Calculated properties

Task: estimate the rev-vdW-DF2 on r2SCAN+rVV10 geometries result for Zr (single atom) / free-standing pristine 1L 1T-SnS2 (remark: not checked against measurements; a trap on the path costs more to leave; assumes that the spin changes freely).
Answer: barrier to pass through the sheet from where it lands 1.42 eV

Q: What does transition-state theory with Eckart tunneling on PW6B95-D3(BJ)//ωB97X-D3(BJ) give for the gas-phase reaction Si(CH3)3(OCH3) + Si(OH)(OSiH3)3 → Si(CH3)3(OSi(OSiH3)3) + CH3OH (second reactant: a molecular model of a lone silanol; surface modeled: silica) (remark: not checked against measurements)?
A: The log10 of the rate constant in cm³ molecule⁻¹ s⁻¹ (100 °C, high-pressure limit) is -30.3, the log10 of the rate constant in cm³ molecule⁻¹ s⁻¹ (200 °C, high-pressure limit) is -27.6, the log10 of the rate constant in cm³ molecule⁻¹ s⁻¹ (300 °C, high-pressure limit) is -25.8 and the log10 of the rate constant in cm³ molecule⁻¹ s⁻¹ (400 °C, high-pressure limit) is -24.6.

Task: estimate the ωB97M-V//ωB97X-D3(BJ) result for the gas-phase silylation NbF5 + SiH4 → Nb(SiH3)F4 + HF (remark: not checked against measurements).
Answer: activation enthalpy at 298 K (from separated reactants, singlet path) 175.0 kJ/mol

Q: What does PBE0-D3(BJ)//ωB97X-D3(BJ) give for AlCl3⁻ formation through loss of neutral NH3 in DEA to gaseous AlCl3(NH3) (remark: not checked against measurements)?
A: The thermochemical threshold energy at 0 K is 0.15 eV.

Q: What does transition-state theory on ωB97M-V//r2SCAN+rVV10 give for the reaction O-H* + RuCp2 → O-Ru(C5H5)* + CpH (RuCp2 = bis(cyclopentadienyl)ruthenium) on methylated amorphous SiO2 with 2.8 Si-CH3/nm² and 1.4 OH/nm² (model of SiOCH) (surface cell area 1.45 nm², p = 10 Pa) (remark: not checked against measurements; one patch of a glass that a learned potential made; the slab may have a lower form)?
A: The Arrhenius activation energy of desorption of the gaseous product (250 °C) is 1.26 eV and the log10 of the rate constant of desorption of the gaseous product in s⁻¹ (250 °C) is 6.4.

Q: What does DD-PBE0 on HSE06 geometries give for a vacancy of C next to a vacancy of Si in 3C-SiC [F-43m] (3C polytype, charge -1, spin 1/2, about Cs symmetry, nucleus: Si with 4 C at 1.88 to 1.89 Å, 4.63 Å from the atom with the most spin, mean of 2 alike)?
A: The net spin on the atom (in its Voronoi cell) is 0.006 electrons.

Task: estimate the PBE0-D3(BJ) result for gaseous SeH(tBu).
Answer: Se-H distance (centre to ligand) 1.467 Å, Se-C distance (centre to ligand) 1.985 Å, intrinsic atomic orbital charge on the central Se -0.07 e and Bader charge on the central Se 0.12 e

Q: What does rev-vdW-DF2 give for SiH2F* → SiH2* + F* on Mo(111) (remark: not checked against measurements)?
A: The reaction energy (each species adsorbed separately) is -0.15 eV.

Task: estimate the HSE06 on r2SCAN geometries result for an La atom inserted into amorphous Ga2O3 (charge state +3, averaged over cells) (remark: not checked against measurements; a learned potential made the glass).
Answer: barrier to migrate 10 Å from its lowest site 4.55 eV

Q: What does B2GP-PLYP-D3(BJ)//ωB97X-D3(BJ) give for the gas-phase dissociative ionization e⁻ + Mo(NtBu)2Me2 → Mo(NtBu)Me2 + NtBu⁺ (rearranged) + 2 e⁻ (remark: not checked against measurements; the double hybrid and the other functionals disagree)?
A: The thermochemical threshold energy at 0 K is 11.75 eV.

Task: estimate the HSE06-D3//r2SCAN+rVV10 result for SiHCl3 on β-Si3N4(0001) with surface coverages of 6.0 NH2/nm² and 6.0 NH/nm² (0.67 intact molecules per nm²) (remark: not checked against measurements).
Answer: adsorption energy (negative if bound) -0.74 eV

Q: What does rev-vdW-DF2 give for the band of the antisymmetric N-H stretch of NH2 bonded to Si (the higher in wavenumber of 2 such; one mode per cell) at the reacting site after the step N-H* + MoO2Cl2 → N-MoO2Cl* + HCl on Si(100)-(2×1) surface made up of H–Si–Si–NH2 dimers with all NH2 groups on one side of the row (computational cell 1.2 nm² in area) (remark: not checked against measurements; the product may have lower forms)?
A: The infrared intensity (per cell, field normal to the surface) is 0.8 km/mol.

Q: What does r2SCAN give for substitutional Co on the Zn site at the (111) intrinsic stacking fault in zinc(II) selenide (ZnSe) [F-43m] (charge state 0)?
A: The Bader charge of Co (on the site nearest the fault plane) is 0.84 e, the distance from Co to its nearest atom (on the site nearest the fault plane) is 2.423 Å, the Bader charge of Co (far from the fault) is 0.84 e, the distance from Co to its nearest atom (far from the fault) is 2.421 Å and the relaxation volume (far from the fault) is -2.2 Å³.

Q: What does PBE0-D3(BJ)//ωB97X-D3(BJ) give for gaseous IrCl2Br2⁻ (triplet, anion of: dibromodichloroiridium) (remark: the singlet is spin-contaminated, so the true gap is probably about twice this)?
A: The electronic energy of the singlet relative to the triplet is 0.26 eV.

Q: What does BEEF-vdW on rescaled rev-vdW-DF2 geometries give for substitutional S on the Ni site 3.8 Å below the Ni-terminated δ-Ni2Si(100) surface (axis convention b < a < c, S relaxes away from the substitutional site) (remark: the same calculation in rev-vdW-DF2 missed its lab check on pure metals; the clean slab may be magnetic)?
A: The substitution energy (S taken from gaseous H2S minus H2, Ni returned to ferromagnetic solid Ni) is 2.09 eV.

Q: What does transition-state theory on rev-vdW-DF2 give for a single Ni adatom on bare tetragonal W2N(001), of the β-Mo2N type (remark: the same calculation in r2SCAN+rVV10 missed its lab check on barriers; the adatom is metastable, as it's lower once it enters or rearranges the surface; the surface is metastable, as it has a lower form)?
A: The rate per path of hopping in the easiest direction (25 °C) is 1.8e-06 s⁻¹, the rate per path of hopping in the easiest direction (100 °C) is 0.0074 s⁻¹, the rate per path of hopping in the easiest direction (250 °C) is 98 s⁻¹ and the rate per path of hopping in the easiest direction (400 °C) is 19000 s⁻¹.

Q: What does ωB97M-V//ωB97X-D3(BJ) give for the gas-phase ligand exchange MoO2(acac)2 + Si2H6 → MoH(O)2(acac) + CH3C(O)CHC(CH3)OSiH2SiH3 (acac: acetylacetonate) (remark: not checked against measurements; part of the path wasn't followed, so the barrier may be higher)?
A: The activation enthalpy at 298 K (from separated reactants, singlet path) is 128.8 kJ/mol.

Q: What does r2SCAN+rVV10//rev-vdW-DF2 give for the formation of SiI3* and an adsorbed chlorine atom from SiClI3* on silicon-terminated C49-type TiSi2(021) (Miller indices for a < c < b) (remark: not checked against measurements; the surface itself rearranges; an adsorbate has partly split)?
A: The reaction energy (each species adsorbed separately) is -1.44 eV.

Q: What does r2SCAN give for an O atom (bonded to 2 In and 1 Ga; 2.60 Å from the defect) at interstitial H (charge -1; as H on metal; nearest metals In at 1.7 Å, Ga at 1.9 Å, Ga at 2.9 Å, In at 3.4 Å and In at 3.5 Å) in amorphous form of InGaZnO4 (remark: not checked against measurements; a learned potential made the glass; usually not the lowest form at this charge; without the cell's charged background, about 0.2 eV higher per unit of positive charge; with the core hole its sign may differ)?
A: The initial-state O 1s binding-energy shift (relative to its element's mean in the defect-free film) is 0.20 eV and the initial-state O 1s binding-energy shift (relative to the same atom without the defect) is -0.37 eV.

Q: What does LDA give for a 5-layer stack of BN in Ab Ba Ab Ba Ab stacking (stacking listed bottom to top, anions in uppercase) (remark: not checked against measurements)?
A: The computed band gap is 4.08 eV.

Q: What does HSE06//r2SCAN+rVV10 give for the reaction OH(surface) + HCl(g) → Cl(surface) + H2O(g) on Cl-substituted hydroxylated α-Al2O3(0001), initially 15.3 bridging OH per nm², with 10.2 per nm² of them replaced by Cl (periodic surface cell, 1.37 nm² in area) (remark: not checked against measurements; a rebuilt layer, which a real surface needn't reach)?
A: The mean reaction energy (from zero up to this coverage) is 0.30 eV and the mean reaction energy (from 5.1 per nm² up to this coverage) is 0.35 eV.

Q: What does PBEsol give for S on the Ni site in fluorite-type nickel disilicide (remark: not checked against measurements)?
A: The change in formation energy at a hydrostatic volume change of -1.5% is 167 meV, the change in formation energy at a hydrostatic volume change of +1.5% is -168 meV, the change in formation energy at +2% biaxial strain in the (001) plane is -26 meV, the change in formation energy at -1% strain under uniaxial stress along [100] is 32 meV and the change in formation energy at +1% strain under uniaxial stress along [100] is -5 meV.

Task: estimate the r2SCAN result for fcc Cu asymmetric 52.2° Σ75 GB (3 -4 0)/(2 -11 10) with S segregation (lowest arrangement found, 2.09 solute atoms per nm²) (remark: not checked against measurements; the solute changed the boundary's structure).
Answer: segregation energy from its most stable site in bulk Cu (negative if bound) (mean per solute atom) -1.15 eV

Q: What does rev-vdW-DF2 give for CH3CHCHCH2* → CH2CHCHCH2* + H* on Rh(211)?
A: The C-H distance in the transition state (breaking bond) is 1.39 Å, the magnitude of the transition state's imaginary frequency (rigid slab) is 474 cm-1, the net Bader charge on the adsorbate in the transition state is -0.08 e and the zero-point correction to the forward barrier is -0.11 eV.